Calculated properties

the reaction Ru(C6H6)(chd)(g) + 5 H2(g) → Ru(s) + 6 C2H4(g), chd: 1,3-cyclohexadiene
functional: optB88-vdW//rev-vdW-DF2
remark: this method missed its lab check, putting depositions too far uphill
electronic reaction energy: 0.16 eV
reaction free energy with each gas at 1 bar (200 °C): -0.32 eV
reaction free energy with each gas at 1 bar (300 °C): -0.55 eV
reaction free energy with each gas at 1 bar (400 °C): -0.75 eV

the reaction 31 Ni(tmeda)Cl2(g) + 6 Si2Cl6(g) + 49 H2(g) → Ni31Si12(s) + 31 tmeda(g) + 98 HCl(g), tmeda: tetramethylethylenediamine
functional: rev-vdW-DF2
remark: this method missed its lab check, putting depositions too far uphill
electronic reaction energy: 25.35 eV
reaction free energy with each gas at 1 bar (200 °C): -14.51 eV
reaction free energy with each gas at 1 bar (300 °C): -22.14 eV
reaction free energy with each gas at 1 bar (400 °C): -29.69 eV

reaction MoO2(acac)2(g) + 11 H2O2(g) → Mo(s) + 10 CO(g) + 18 H2O(g), acac: acetylacetonate
functional: RPBE//rev-vdW-DF2
remark: this method missed its lab check, putting depositions too far uphill
electronic reaction energy: -23.49 eV
reaction free energy with each gas at 1 bar (200 °C): -35.95 eV
reaction free energy with each gas at 1 bar (300 °C): -38.34 eV
reaction free energy with each gas at 1 bar (400 °C): -40.68 eV

the reaction NiCp(NO)(g) + 2 SiH3N(CH3)2(g) → NiSi2(s) + CpH(g) + 2 CH3NCH2(g) + H2(g) + NH3(g) + H2O(g)
functional: rev-vdW-DF2
remark: this method missed its lab check, putting depositions too far uphill
electronic reaction energy: -1.66 eV
reaction free energy with each gas at 1 bar (200 °C): -3.51 eV
reaction free energy with each gas at 1 bar (300 °C): -3.90 eV
reaction free energy with each gas at 1 bar (400 °C): -4.30 eV

reaction TaCl5(g) + 5/3 (CH3)3CNH2(g) → TaN(s) + 5/3 CH3C(CH2)CH3(g) + 1/3 N2(g) + 5 HCl(g)
functional: optB88-vdW//rev-vdW-DF2
remark: this method missed its lab check, putting depositions too far uphill
electronic reaction energy: 4.04 eV
reaction free energy with each gas at 1 bar (200 °C): 0.57 eV
reaction free energy with each gas at 1 bar (300 °C): -0.01 eV
reaction free energy with each gas at 1 bar (400 °C): -0.61 eV

reaction 3 Mo(CO)6(g) + 4/3 SiH3Cl(g) → Mo3Si(s) + 1/3 SiCl4(g) + 18 CO(g) + 2 H2(g)
functional: rev-vdW-DF2
remark: this method missed its lab check, putting depositions too far uphill
electronic reaction energy: 13.75 eV
reaction free energy with each gas at 1 bar (200 °C): 2.05 eV
reaction free energy with each gas at 1 bar (300 °C): -0.16 eV
reaction free energy with each gas at 1 bar (400 °C): -2.35 eV

reaction WCl₆(g) + 5/2 Si₂H₆(g) → WSi₂(s) + 3 SiCl₂(g) + 15/2 H₂(g), per WCl₆ consumed
functional: RPBE//rev-vdW-DF2
remark: this method missed its lab check, putting depositions too far uphill
electronic reaction energy: -0.72 eV
reaction free energy with each gas at 1 bar (200 °C): -5.22 eV
reaction free energy with each gas at 1 bar (300 °C): -6.06 eV
reaction free energy with each gas at 1 bar (400 °C): -6.91 eV

reaction 3 Rh(acac)(CO)2(g) + 4 SiH3CH3(g) → Rh3Si4(s) + 3 CH3CCH(g) + 3 CH2CO(g) + 9 CO(g) + 12 H2(g) + CH3(g), acac: acetylacetonate
functional: rev-vdW-DF2
remark: this method missed its lab check, putting depositions too far uphill
electronic reaction energy: 17.50 eV
reaction free energy with each gas at 1 bar (200 °C): 1.28 eV
reaction free energy with each gas at 1 bar (300 °C): -1.57 eV
reaction free energy with each gas at 1 bar (400 °C): -4.43 eV